crystal; symmetry; case; method; remark; result
Pt-Ni-Cu-Al compound PtNiCu₂Al₄; Pmm2, orthorhombic; under +6.75% shear between [001] and [010]; BLYP; -; average DOS within approximately ±0.2 eV of the Fermi level 0.259 states/eV per atom
MnP-type nickel germanide; -; (100) in-plane biaxial strain of -0.8%; PBEsol; -; "average DOS within approximately ±0.2 eV of the Fermi level 0.292 states/eV per atom; ⟨σ_∥⟩ (tension positive) -1.732 GPa"
TlIn2; P6/mmm; -; PBE; doubtful; "average DOS within approximately ±0.2 eV of the Fermi level 0.526 states/eV per atom; ⟨v_F⟩ 9.235 10⁵ m/s"
Hf₂TiMoC₄ (hafnium titanium molybdenum carbide); C2/m, monoclinic; -; r2SCAN; -; average DOS within approximately ±0.2 eV of the Fermi level 0.334 states/eV per atom
Zr2Ti2CrN5; Immm; +4.5% uniaxial strain along [100]; rSCAN; -; "average DOS within approximately ±0.2 eV of the Fermi level 0.362 states/eV per atom; near-E_F spin polarization 9.43 %; highest spin moment of any atom 2.898 μB"
Ge1 Si1 Ti1 Zr1; Pm, monoclinic; at 3 GPa; r2SCAN+rVV10; -; average DOS within approximately ±0.2 eV of the Fermi level 0.239 states/eV per atom
BaNi₂As₂ (barium nickel arsenide); I4/mmm, tetragonal; at 20 GPa; TPSS; -; average DOS within approximately ±0.2 eV of the Fermi level 0.540 states/eV per atom
Sr₂TiTaO₆ (strontium titanium tantalum oxide); P4/mmm, tetragonal; -; r2SCAN; -; average DOS within approximately ±0.2 eV of the Fermi level 0.204 states/eV per atom